First-principles data

With r2SCAN, we obtain for the (3-1-21) facet of Pt5Cs6 (R-3, No. 148) (remark: perhaps lowered by a distortion) a surface energy of 0.3 J/m2.
With r2SCAN, we obtain for the (001) facet of beta-thorium diarsenide (remark: on (001), N next to Th, H to As) an energy of NH3's fragments side by side in r2SCAN of 0.29 eV.
Calculations on PdSm2BaO5 (P4/mbm, No. 127) with GW (G0W0 from r2SCAN) (remark: 4f levels left out) yield a calculated band gap of 4.2 eV.
Calculations on CsAlS2 (C2/c) with r2SCAN yield a bulk modulus of 17 GPa.
With r2SCAN+rVV10, Reuss's bound at 300 K, we obtain for V2SnI6 (P-31m, No. 162) a Reuss bulk modulus at 300 K by r2SCAN of 13.6 GPa.
As measured, Si3N4 (P31c) has a Young's modulus of 310 GPa (α, ceramic). As measured, Si3N4 (β, P63/m) has a shear modulus of 126 GPa (ceramic, isotropic polycrystal). Calculations on alpha-Si3N4 (P31c) with r2SCAN yield a shear modulus of 145 GPa and a Young's modulus of 362 GPa.
With r2SCAN, we obtain for AuMgEr (P-62m, No. 189) a volume of 22 Å³/atom.
With r2SCAN, we obtain for La3ZnO6 (Cmc21) a largest atomic moment of 0.46 μB, a magnetisation of 0.07 T, a size of the spin polarisation at Fermi level of 96 % and a lead of parallel spins over the best other order of 4 meV per magnetic atom.
Calculations on Zr30BeIn4CBi18 (P31m, No. 157) with r2SCAN yield a formation energy of -0.5 eV/atom.
With r2SCAN, we obtain for Fe2CaSrO5 (P212121, No. 19) a volume of 13 Å³/atom.
Calculations on the (100) surface of CdSiN2 (Pna21) (against: water) with r2SCAN+rVV10 yield a semilocal ionisation energy of 5.62 eV and a semilocal electron affinity of 3.49 eV.
Calculations on Ag6BiO11C (Cc, No. 9) with r2SCAN+rVV10 yield a shear modulus of 30 GPa and a Young's modulus of 84 GPa.
With r2SCAN, we obtain for the (211) surface of Na2SnSe2 (P2/c) a surface energy of 0.2 J/m2.
With r2SCAN, we obtain for Sc2YLuO6 (R-3, No. 148) a bulk modulus of 169 GPa.
Calculations on Sn4Pt3Ir (P-3m1, No. 164) with r2SCAN yield a shear modulus of 52 GPa and a Young's modulus of 141 GPa.
Calculations on AlSiCN (Pca21, No. 29) with HSE06 yield a calculated band gap of 3.7 eV.
In the lab, BaSi2O2N2 (phase not stated) shows a band gap of 6.6 eV. With HSE06, we obtain for BaSi2O2N2 (Pbcn, No. 60) a calculated least direct gap of 4.43 eV and a calculated band gap with spin-orbit coupling of 4.44 eV.
With r2SCAN, we obtain for the (102) surface of Sr3ZnTe4 (P-421c) a surface energy of 0.4 J/m2.
With r2SCAN, we obtain for the (01-11) surface of SrZr2ON2 (P-3m1) a work function of 2.7 eV.
With r2SCAN+U, we obtain for a neutral W vacancy in Hf3W2(PO4)6 (R3) a change of the net moment by a vacancy of 0.00 μB.
Calculations on NiCuP6 (Pn-3) with r2SCAN yield a formation energy of -0.2 eV/atom.
Calculations on W3Sn2K2O12 (I213, No. 199) with r2SCAN yield an electron self-trapping energy of 1.06 eV, a depth of the self-trapped electron's level of 2.55 eV and a self-trapping energy of an electron on a metal or metalloid of 1.06 eV.
Calculations on Sn5InCd5Ag12GdTe12Se12 (C2, No. 5) with r2SCAN+rVV10 yield a volume of 30 Å³/atom.
Calculations on SnCuCsO3 (C2/c, No. 15) with r2SCAN+rVV10 yield a bulk modulus of 33 GPa.